DFT results

Task: estimate the GGA-PBEsol result for Ga4Al2P5As (space group Cm) (+2% biaxial strain in the (001) plane).
Answer: electron effective mass 0.28 m₀

Q: What does PBE+D3(BJ) give for ordered ZnSe0.6Te0.4 (space group Imm2) (+1% uniaxial deformation along [001])?
A: The electron effective mass is 0.09 m₀.

Task: estimate the GGA-PBEsol result for Cu2InGaO4 (space group C2/m) (at 5 GPa).
Answer: electron effective mass 0.47 m₀

Task: estimate the rSCAN result for Pb2TiZrO6 (space group P4/mmm) (remark: doubtful).
Answer: electron effective mass 0.81 m₀

Task: estimate the AM05 result for ZnCdGaIn3O8 (space group R3m).
Answer: electron effective mass 0.18 m₀

Task: estimate the GGA-PBE result for NaO3Cl (space group P21/m).
Answer: electron effective mass 2.51 m₀

Task: estimate the GGA-PBE result for ordered Zr0.5Ti0.5O2 (space group Pmn2_1) ((001) plane strained biaxially by -1%).
Answer: electron effective mass 0.98 m₀

Task: estimate the r²SCAN result for TiSiO4 (space group F-43m).
Answer: electron effective mass 3.75 m₀

Q: What does GGA-PBE give for an atomically thin sheet of MoSSe (uniaxial strain of +1.6% in the sheet plane, transverse to the shortest primitive vector)?
A: The electron effective mass is 0.50 m₀.

Q: What does GGA-PBEsol give for K2Be2AsSb (space group P-6m2)?
A: The electron effective mass is 0.45 m₀.

Task: estimate the GGA-PBEsol result for ordered Ga0.8Al0.2P (space group I-4) (lattice fixed to that of Ga4AlAs5).
Answer: electron effective mass 0.08 m₀

Q: What does GGA-PBE give for CsCdClI2 (space group Pmmm) (remark: doubtful)?
A: The electron effective mass is 0.26 m₀.

Q: What does GGA-PBE give for HgNBr (space group P21/c) (at 4 GPa)?
A: The electron effective mass is 0.28 m₀.

Task: estimate the DFT-LDA result for ZrSn2GeSi2N8 (space group Pm).
Answer: electron effective mass 0.32 m₀

Task: estimate the GLLB-SC result for H2ZrTeO6 (space group R-3) (at 8 GPa).
Answer: electron effective mass 1.10 m₀

Task: estimate the r²SCAN result for LuBaPI2 (space group P-6m2) (at 6 GPa).
Answer: electron effective mass 1.21 m₀

Task: estimate the GGA-PBE result for Na2H2SbCl (space group Pm) (at 2 GPa).
Answer: electron effective mass 0.13 m₀

Task: estimate the GGA-PBEsol result for Cd3Mg4S4Se3 (space group R3m) ((11-20) plane strained biaxially by -1.2%) (remark: doubtful: the differences between the cells may be largely numerical noise or rounding).
Answer: electron effective mass 0.17 m₀

Q: What does r²SCAN give for a sheet of CrMoO6 (+0.5% biaxial strain in its plane)?
A: The electron effective mass is 1.08 m₀.

Q: What does DFT-LDA give for InGaAl2O6 (space group Cm) ((010) plane strained biaxially by -1.5%)?
A: The electron effective mass is 0.30 m₀.

Task: estimate the r²SCAN result for YScInN3 (space group I4mm) (-1% biaxial strain in the (100) plane) (remark: doubtful).
Answer: electron effective mass 0.33 m₀

Task: estimate the RPBE result for CaPbZr2O6 (space group Amm2) (at 16 GPa).
Answer: electron effective mass 0.77 m₀

Task: estimate the vdW-DF-cx result for alpha-PbO (space group P4/nmm).
Answer: electron effective mass 0.29 m₀

Q: What does PBE+D4 give for ordered In0.5Al0.5Sb (space group P-4m2)?
A: The electron effective mass is 0.04 m₀.